Crystal & Symmetry & Case & experiment & Theory & Result \\
\hline
LaBiOS$_2$ & #129 & - & - & vdW-DF3-opt2 & theoretical density 6.26 g/cm³; formation energy with respect to competing phases 2 meV/atom \\
ScHf$_4$N$_4$ & #87 & - & - & r2SCAN & theoretical density 11.66 g/cm³; formation energy with respect to competing phases 77 meV/atom; E$_{coh}$ per atom 7.16 eV atom⁻¹; density of states at the Fermi level 0.32 per eV per atom \\
La$_2$Zn$_5$Al & #38 & - & - & r2SCAN & theoretical density 6.43 g/cm³; formation energy with respect to competing phases 26 meV/atom; E$_{coh}$ per atom 2.75 eV atom⁻¹; density of states at the Fermi level 0.44 per eV per atom \\
Cs$_2$K$_5$Au$_3$ & #36 & - & - & r2SCAN & theoretical density 3.82 g/cm³; formation energy with respect to competing phases 43 meV/atom; E$_{coh}$ per atom 1.77 eV atom⁻¹; density of states at the Fermi level 0.61 per eV per atom \\
Ca$_2$NiIr$_3$ & #166 & - & - & r2SCAN & theoretical density 11.63 g/cm³; formation energy with respect to competing phases 4 meV/atom; E$_{coh}$ per atom 5.50 eV atom⁻¹; density of states at the Fermi level 0.56 per eV per atom \\
Hf$_2$Mn$_3$Ir & #166 & - & - & r2SCAN & theoretical density 12.43 g/cm³; formation energy with respect to competing phases -39 meV/atom; E$_{coh}$ per atom 5.43 eV atom⁻¹; density of states at the Fermi level 0.72 per eV per atom \\
La$_3$Pd$_4$Ge$_4$ & #71 & - & - & r2SCAN & theoretical density 7.98 g/cm³; formation energy with respect to competing phases -2 meV/atom; E$_{coh}$ per atom 4.94 eV atom⁻¹; density of states at the Fermi level 0.64 per eV per atom \\
ordered ZrGe$_{0.5}$Si$_{0.5}$ & #187 & without spin polarization & - & r2SCAN & theoretical density 5.38 g/cm³; E$_{coh}$ per atom 5.42 eV atom⁻¹; density of states at the Fermi level 0.246 per eV per atom \\
NdMoBO$_6$ & #14 & - & - & r2SCAN & theoretical density 5.13 g/cm³; formation energy with respect to competing phases 14 meV/atom \\
La$_3$Pd$_3$Au$_2$ & #189 & - & - & r2SCAN & theoretical density 9.94 g/cm³; formation energy with respect to competing phases -23 meV/atom; E$_{coh}$ per atom 4.78 eV atom⁻¹; density of states at the Fermi level 0.36 per eV per atom \\
Zr$_4$Sb$_3$ & #220 & - & - & r2SCAN & theoretical density 7.52 g/cm³; formation energy with respect to competing phases 41 meV/atom; E$_{coh}$ per atom 5.13 eV atom⁻¹; density of states at the Fermi level 0.72 per eV per atom \\
Na$_2$BaSi$_4$ & #46 & - & - & r2SCAN+rVV10 & theoretical density 2.71 g/cm³; formation energy with respect to competing phases -4 meV/atom; E$_{coh}$ per atom 3.63 eV atom⁻¹ \\
PdTiTe$_2$ & #14 & - & - & r2SCAN+rVV10 & theoretical density 6.84 g/cm³; formation energy with respect to competing phases 32 meV/atom; E$_{coh}$ per atom 4.27 eV atom⁻¹; density of states at the Fermi level 0.10 per eV per atom \\
leiteite zinc metaarsenite & - & - & density = 4.62 g/cm³ (leiteite, single crystal) & r2SCAN+D4 & theoretical density 4.66 g/cm³; formation energy with respect to competing phases -14 meV/atom \\
NdZrIr & Pnma & - & - & r2SCAN & theoretical density 10.07 g/cm³; formation energy with respect to competing phases -24 meV/atom; density of states at the Fermi level 0.71 per eV per atom \\
CuSbS$_3$ & #148 & - & - & r2SCAN+rVV10 & theoretical density 4.52 g/cm³; formation energy with respect to competing phases 38 meV/atom; E$_{coh}$ per atom 3.48 eV atom⁻¹ \\